Simulation summary

Task: estimate the r2SCAN+D4 result for AgHgSBr (space group Pmma).
Answer: formation energy per atom -0.4 eV atom⁻¹

Task: estimate the DFT (r2SCAN) result for IrU (space group I2_13).
Answer: magnetic moment per atom 0.0 Bohr magnetons per atom
Measurements on IrU (P21) find a saturation moment per atom of 0.25 μB (ordered moment).

Task: estimate the r2SCAN+rVV10 result for WOCl3 (space group P-1).
Answer: formation energy per atom -1.5 eV atom⁻¹
In the lab, WOCl3 (phase not stated) shows a formation enthalpy of -694.1 kJ/mol (single crystal).

Q: What does DFT-PBE give for Cu2Os2Ti3 (space group I4/mmm)?
A: The mean atomic volume is 14 Å^3/atom.

Q: What does RPBE give for KGe3NbO9 (space group P-6c2) (compare: mixture)?
A: The volume V from the Hammer–Hansen–Nørskov functional (RPBE) is 16.67 Å^3/atom and the ΔE_f (RPBE) is -1.839 eV atom⁻¹.

Task: estimate the DFT (r2SCAN) result for FeO (space group Fm-3m) (remark: the magnetic order is undecided).
Answer: magnetic moment per atom 2.0 Bohr magnetons per atom

Q: What does r2SCAN+rVV10 give for CrLi4O2F3 (space group P2_1/m)?
A: The formation energy per atom is -2.9 eV atom⁻¹.

Q: What does DFT (r2SCAN) give for VBC (space group Cmcm)?
A: The mean atomic volume is 8 Å^3/atom.